First-principles data

[DD-PBE0 on HSE06 geometries] wurtzite AlN [P63mc], Si on Al's site next to interstitial N, charge -1, spin 1/2, about C1 symmetry, nucleus: N with 1 N at 1.47 Å, 1 Si at 1.71 Å and 3 Al at 2.00 to 2.22 Å, part of the defect, 1.71 Å from the atom with the most spin (remark: this charge is never the stable one): isotropic part of the nitrogen-14 hyperfine tensor = 0.23 MHz, dipolar hyperfine coupling T of ¹⁴N (A∥ = A_iso + 2T) = 0.14 MHz, C_Q(¹⁴N) = 5.48 MHz, atomic spin population (Voronoi partitioning) = -0.001 electrons
[PBEsol on HSE06 geometries] wurtzite gallium nitride [P63mc, #186], osmium replacing gallium, charge +2, spin 1/2, about Cs symmetry, nucleus: N with 1 Os at 1.88 Å and 3 Ga at 2.02 to 2.06 Å, 1.88 Å from the atom with the most spin, mean of 2 alike: isotropic part of the nitrogen-14 hyperfine tensor = -0.02 MHz, dipolar hyperfine coupling T of ¹⁴N (A∥ = A_iso + 2T) = 3.74 MHz, C_Q(¹⁴N) = 0.60 MHz, atomic spin population (Voronoi partitioning) = 0.074 electrons
[DFT-HSE06] hexagonal boron nitride, nitrogen antisite on the boron site neighboring beryllium replacing boron, at the measured lattice, charge 0, spin 1/2, about Cs symmetry, nucleus: N with 3 N at 1.34 to 1.40 Å, part of the defect and with the most spin: isotropic part of the nitrogen-14 hyperfine tensor = 36.7 MHz, dipolar hyperfine coupling T of ¹⁴N (A∥ = A_iso + 2T) = 31.4 MHz, C_Q(¹⁴N) = -5.76 MHz, η_Q = 0.19, atomic spin population (Voronoi partitioning) = 0.452 electrons, s-projected spin magnetization within the atom's PAW sphere = 0.019 electrons
[r²SCAN on HSE06 geometries] beta-silicon nitride [P63/m, #176], missing nitrogen atom neighboring hafnium replacing silicon, charge 0, spin 1/2, on the N site with 3 Si at a mean 1.73 Å, about Cs symmetry, nucleus: N with 2 Si at 1.71 Å and 1 Hf at 2.07 Å, 2.07 Å from the atom with the most spin (remark: in a test radical the isotropic part was over 25% off the all-electron value): isotropic part of the nitrogen-14 hyperfine tensor = 3.23 MHz, dipolar hyperfine coupling T of ¹⁴N (A∥ = A_iso + 2T) = 2.46 MHz